DFT results

perovskite BaTiO3 with 2 In for Ti and 1 O vacancy in 8 formula units, lowest arrangement found, stress-free, space group P1, pseudocubic axes a ≤ b ≤ c
functional: DFT (LDA)
remark: not checked against measurements
length of lattice vector a: 4.001 Å
lattice parameter b: 4.002 Å
lattice parameter c: 4.028 Å
V/Z: 64.49 Å³
⟨B–X–B⟩ angle (B = octahedral cation, X = bridging anion): 172.4 deg
max. cell-angle deviation from 90°: 0.2 deg

Sc-doped layered hexagonal Zn0.67Mg0.33O with charge-compensating cation vacancies (Sc on 4.17%, vacancies on 2.08% of cation sites), layers held flat, cell and ions relaxed to zero stress, single Zn29Mg16Sc2O48 SQS cell
functional: r²SCAN+rVV10
remark: not checked against measurements
unit-cell dimension a: 3.451 Å
lattice constant c: 4.329 Å

perovskite SrZrO3 with 1 Sr vacancy and 1 O vacancy in 8 formula units, lowest arrangement found, stress-free, space group Pm, pseudocubic axes a ≤ b ≤ c
functional: DFT (LDA)
remark: not checked against measurements
length of lattice vector a: 4.041 Å
lattice parameter b: 4.059 Å
lattice parameter c: 4.075 Å
V/Z: 66.85 Å³
⟨B–X–B⟩ angle (B = octahedral cation, X = bridging anion): 156.4 deg
max. cell-angle deviation from 90°: 0.7 deg

ZnS (space group P63mc, no. 186), wurtzite-type crystal structure
functional: DFT (r2SCAN)
length of lattice vector a: 3.808 Å
lattice parameter c: 6.251 Å

layered hexagonal GaN co-doped with 8.33 cat% Zn and 8.33 cat% Si, held flat, epitaxially strained to the (0001) plane of the wurtzite phase at 0% biaxial strain, single Ga40Zn4Si4N48 SQS
functional: DFT (PBEsol)
remark: not checked against measurements
unit-cell dimension a: 3.168 Å
lattice constant c: 5.007 Å

perovskite BaZrO3 supercell of 8 formula units with 2 Ba replaced by La and another 1 Ba removed, cell relaxed to zero stress, most favorable configuration found, in space group Pm, pseudocubic coordinate system with a ≤ b ≤ c
functional: DFT (PBEsol)
remark: not checked against measurements
length of lattice vector a: 4.129 Å
lattice parameter b: 4.133 Å
lattice parameter c: 4.148 Å
V/Z: 70.77 Å³
⟨B–X–B⟩ angle (B = octahedral cation, X = bridging anion): 162.8 deg

wurtzite-type ZnO with cobalt substituted on 16.7% of the cation sites, cell and ions relaxed to zero stress, single Zn40Co8O48 SQS cell
functional: DFT (r2SCAN)
remark: not checked against measurements
unit-cell dimension a: 3.236 Å
lattice constant c: 5.212 Å

TiO2 in the rutile structure with Al on 2 of the Ti sites and 1 O site left vacant in 8 formula units, lowest-energy configuration found, (101) film strained 50% of the way to the RuO2 lattice, space group P1, ideal rutile axes
functional: r²SCAN+rVV10
remark: not checked against measurements; the film keeps a shear from its dopants' order
length of lattice vector a: 4.550 Å
lattice parameter b: 4.501 Å
lattice parameter c: 2.957 Å